compound	symmetry	case	theory	remark	result
sodium copper arsenide (Na2CuAs)	Cmcm, #63	p-type conduction	HSE06 with spin–orbit coupling	-	S at carrier concentration 1e+18 cm⁻³ and T = 300 K 437 μV/K; S at carrier concentration 1e+19 cm⁻³ and T = 300 K 245 μV/K; S at carrier concentration 1e+20 cm⁻³ and T = 300 K 102 μV/K; S at carrier concentration 1e+21 cm⁻³ and T = 300 K 57 μV/K
calcium bismuth arsenide (Ca3BiAs)	Pmmn, #59	conduction electrons	HSE06 with spin–orbit coupling	-	S at carrier concentration 1e+18 cm⁻³ and T = 300 K -459 μV/K; S at carrier concentration 1e+19 cm⁻³ and T = 300 K -278 μV/K; S at carrier concentration 1e+20 cm⁻³ and T = 300 K -160 μV/K; S at carrier concentration 1e+21 cm⁻³ and T = 300 K -49 μV/K
Ag3CrO4Cl	P4/nmm	electrons	HSE06 with spin–orbit coupling	-	S at carrier concentration 1e+18 cm⁻³ and T = 300 K -612 μV/K; S at carrier concentration 1e+19 cm⁻³ and T = 300 K -416 μV/K; S at carrier concentration 1e+20 cm⁻³ and T = 300 K -229 μV/K; S at carrier concentration 1e+21 cm⁻³ and T = 300 K -84 μV/K
rubidium tetrafluoroberyllate (Rb2BeF4)	Pnma, #62	conduction electrons	HSE06 with spin–orbit coupling	-	S at carrier concentration 1e+18 cm⁻³ and T = 300 K -405 μV/K; S at carrier concentration 1e+19 cm⁻³ and T = 300 K -214 μV/K; S at carrier concentration 1e+20 cm⁻³ and T = 300 K -68 μV/K
cadmium hydrazinium sulfate (Cd(N2H5)2(SO4)2)	P-1, #2	conduction electrons	r2SCAN with spin–orbit coupling	-	S at carrier concentration 1e+18 cm⁻³ and T = 300 K -476 μV/K; S at carrier concentration 1e+19 cm⁻³ and T = 300 K -281 μV/K; S at carrier concentration 1e+20 cm⁻³ and T = 300 K -110 μV/K; S at carrier concentration 1e+21 cm⁻³ and T = 300 K -26 μV/K
silver bismuth fluoride (Ag5BiF8)	I-4m2, #119	p-type conduction	HSE06 with spin–orbit coupling	-	S at carrier concentration 1e+18 cm⁻³ and T = 300 K 710 μV/K; S at carrier concentration 1e+19 cm⁻³ and T = 300 K 511 μV/K; S at carrier concentration 1e+20 cm⁻³ and T = 300 K 313 μV/K; S at carrier concentration 1e+21 cm⁻³ and T = 300 K 124 μV/K
BaSn2 intermetallic	P-3m1, #164	p-type conduction	r2SCAN with spin–orbit coupling	The undoped crystal's own electrons and holes change the coefficient by 10 μV/K or more up to 10¹⁹ per cm³ at 300 K, up to 10²⁰ at 600 K and up to 10²⁰ at 900 K, and the second set's often at heavier doping and lower temperature too. Those values, of which some even have their sign reversed, hang on the overlap, and on giving electrons and holes the same relaxation time. r2SCAN can close a real gap. HSE06 gives these bands no gap	S at carrier concentration 1e+18 cm⁻³ and T = 300 K 63 μV/K; S at carrier concentration 1e+19 cm⁻³ and T = 300 K 86 μV/K; S at carrier concentration 1e+20 cm⁻³ and T = 300 K 54 μV/K
STO (SrTiO3)	P21/m, #11	p-type conduction	HSE06 with spin–orbit coupling	-	S at carrier concentration 1e+18 cm⁻³ and T = 300 K 702 μV/K; S at carrier concentration 1e+19 cm⁻³ and T = 300 K 504 μV/K; S at carrier concentration 1e+20 cm⁻³ and T = 300 K 308 μV/K; S at carrier concentration 1e+21 cm⁻³ and T = 300 K 130 μV/K
LiMg2Tl intermetallic	Fm-3m, #225	p-type conduction	r2SCAN with spin–orbit coupling	The undoped crystal's own electrons and holes change the coefficient by 10 μV/K or more up to 10²¹ per cm³ at 300 K, up to 10²¹ at 600 K and up to 10²¹ at 900 K, and the second set's often at heavier doping and lower temperature too. Those values, of which some even have their sign reversed, hang on the overlap, and on giving electrons and holes the same relaxation time. r2SCAN can close a real gap. HSE06 gives these bands no gap	S at carrier concentration 1e+18 cm⁻³ and T = 300 K -5 μV/K; S at carrier concentration 1e+19 cm⁻³ and T = 300 K -5 μV/K; S at carrier concentration 1e+20 cm⁻³ and T = 300 K -4 μV/K; S at carrier concentration 1e+21 cm⁻³ and T = 300 K 0 μV/K
BaAg2SnTeS3	P1	holes	HSE06 with spin–orbit coupling	-	S at carrier concentration 1e+18 cm⁻³ and T = 300 K 396 μV/K; S at carrier concentration 1e+19 cm⁻³ and T = 300 K 206 μV/K; S at carrier concentration 1e+20 cm⁻³ and T = 300 K 67 μV/K
Ag2SiTe3	Cc	electrons	r2SCAN with spin–orbit coupling	The undoped crystal's own electrons and holes change the coefficient by 10 μV/K or more up to 10¹⁹ per cm³ at 900 K, and the second set's often at heavier doping and lower temperature too. Those values hang on the gap, and on giving electrons and holes the same relaxation time. r2SCAN usually makes a gap too narrow. HSE06 gives these bands a gap of 0.94 eV	S at carrier concentration 1e+18 cm⁻³ and T = 300 K -226 μV/K; S at carrier concentration 1e+19 cm⁻³ and T = 300 K -87 μV/K; S at carrier concentration 1e+20 cm⁻³ and T = 300 K -86 μV/K; S at carrier concentration 1e+21 cm⁻³ and T = 300 K -41 μV/K
SnNb2O6	R3	electrons	r2SCAN with spin–orbit coupling	The electrons are so heavy that they may hop rather than move in bands, which the calculation assumes	S at carrier concentration 1e+18 cm⁻³ and T = 300 K -744 μV/K; S at carrier concentration 1e+19 cm⁻³ and T = 300 K -546 μV/K; S at carrier concentration 1e+20 cm⁻³ and T = 300 K -346 μV/K; S at carrier concentration 1e+21 cm⁻³ and T = 300 K -136 μV/K
BiCuS	P1	holes	r2SCAN with spin–orbit coupling	The undoped crystal's own electrons and holes change the coefficient by 10 μV/K or more up to 10²¹ per cm³ at 300 K, up to 10²¹ at 600 K and up to 10²¹ at 900 K, and the second set's often at heavier doping and lower temperature too. Those values, of which some even have their sign reversed, hang on the overlap, and on giving electrons and holes the same relaxation time. r2SCAN can close a real gap. HSE06 gives these bands no gap	S at carrier concentration 1e+18 cm⁻³ and T = 300 K 4 μV/K; S at carrier concentration 1e+19 cm⁻³ and T = 300 K 4 μV/K; S at carrier concentration 1e+20 cm⁻³ and T = 300 K 7 μV/K; S at carrier concentration 1e+21 cm⁻³ and T = 300 K 14 μV/K
copper magnesium rhodium sulfide (Cu2MgRh4S8)	R-3m, #166	conduction electrons	HSE06 with spin–orbit coupling	-	S at carrier concentration 1e+18 cm⁻³ and T = 300 K -498 μV/K; S at carrier concentration 1e+19 cm⁻³ and T = 300 K -302 μV/K; S at carrier concentration 1e+20 cm⁻³ and T = 300 K -128 μV/K; S at carrier concentration 1e+21 cm⁻³ and T = 300 K -33 μV/K
lithium nitridotungstate (Li6WN4)	P42/nmc, #137	p-type conduction	r2SCAN with spin–orbit coupling	-	S at carrier concentration 1e+18 cm⁻³ and T = 300 K 605 μV/K; S at carrier concentration 1e+19 cm⁻³ and T = 300 K 407 μV/K; S at carrier concentration 1e+20 cm⁻³ and T = 300 K 219 μV/K; S at carrier concentration 1e+21 cm⁻³ and T = 300 K 100 μV/K
glaserite-type K3ScV2O8	-	p-type conduction	HSE06 with spin–orbit coupling	-	S at carrier concentration 1e+18 cm⁻³ and T = 300 K 754 μV/K; S at carrier concentration 1e+19 cm⁻³ and T = 300 K 556 μV/K; S at carrier concentration 1e+20 cm⁻³ and T = 300 K 358 μV/K; S at carrier concentration 1e+21 cm⁻³ and T = 300 K 168 μV/K
ordered Ba0.5Sr0.5As	P-62m, #189	conduction electrons	r2SCAN with spin–orbit coupling	The undoped crystal's own electrons and holes change the coefficient by 10 μV/K or more up to 10¹⁸ per cm³ at 600 K and up to 10¹⁹ at 900 K, and the second set's often at heavier doping and lower temperature too. Those values hang on the gap, and on giving electrons and holes the same relaxation time. r2SCAN usually makes a gap too narrow. HSE06 gives these bands a gap of 0.82 eV	S at carrier concentration 1e+18 cm⁻³ and T = 300 K -440 μV/K; S at carrier concentration 1e+19 cm⁻³ and T = 300 K -255 μV/K; S at carrier concentration 1e+20 cm⁻³ and T = 300 K -138 μV/K; S at carrier concentration 1e+21 cm⁻³ and T = 300 K -43 μV/K
TeO2	Ima2	holes	HSE06 with spin–orbit coupling	-	S at carrier concentration 1e+18 cm⁻³ and T = 300 K 659 μV/K; S at carrier concentration 1e+19 cm⁻³ and T = 300 K 461 μV/K; S at carrier concentration 1e+20 cm⁻³ and T = 300 K 266 μV/K; S at carrier concentration 1e+21 cm⁻³ and T = 300 K 102 μV/K
barium gallium aluminum selenide (BaGaAlSe4)	P4/nbm, #125	conduction electrons	r2SCAN with spin–orbit coupling	-	S at carrier concentration 1e+18 cm⁻³ and T = 300 K -358 μV/K; S at carrier concentration 1e+19 cm⁻³ and T = 300 K -173 μV/K; S at carrier concentration 1e+20 cm⁻³ and T = 300 K -49 μV/K
Y2MoSiO8	I-4	electrons	r2SCAN with spin–orbit coupling	-	S at carrier concentration 1e+18 cm⁻³ and T = 300 K -686 μV/K; S at carrier concentration 1e+19 cm⁻³ and T = 300 K -488 μV/K; S at carrier concentration 1e+20 cm⁻³ and T = 300 K -290 μV/K; S at carrier concentration 1e+21 cm⁻³ and T = 300 K -100 μV/K
RbSc(SO4)2	P-3m1, #164	conduction electrons	r2SCAN with spin–orbit coupling	-	S at carrier concentration 1e+18 cm⁻³ and T = 300 K -578 μV/K; S at carrier concentration 1e+19 cm⁻³ and T = 300 K -381 μV/K; S at carrier concentration 1e+20 cm⁻³ and T = 300 K -190 μV/K; S at carrier concentration 1e+21 cm⁻³ and T = 300 K -42 μV/K
potassium lithium bismuth oxide (KLi6BiO6)	R-3m, #166	p-type conduction	r2SCAN with spin–orbit coupling	-	S at carrier concentration 1e+18 cm⁻³ and T = 300 K 744 μV/K; S at carrier concentration 1e+19 cm⁻³ and T = 300 K 546 μV/K; S at carrier concentration 1e+20 cm⁻³ and T = 300 K 349 μV/K; S at carrier concentration 1e+21 cm⁻³ and T = 300 K 159 μV/K
ordered ZnTe0.5S0.5	P-4m2, #115	conduction electrons	HSE06 with spin–orbit coupling	-	S at carrier concentration 1e+18 cm⁻³ and T = 300 K -275 μV/K; S at carrier concentration 1e+19 cm⁻³ and T = 300 K -108 μV/K; S at carrier concentration 1e+20 cm⁻³ and T = 300 K -30 μV/K
DyMoB4	Pbam	holes	hybrid DFT (HSE06)	-	S at carrier concentration 1e+18 cm⁻³ and T = 300 K 567 μV/K; S at carrier concentration 1e+19 cm⁻³ and T = 300 K 370 μV/K; S at carrier concentration 1e+20 cm⁻³ and T = 300 K 180 μV/K; S at carrier concentration 1e+21 cm⁻³ and T = 300 K 28 μV/K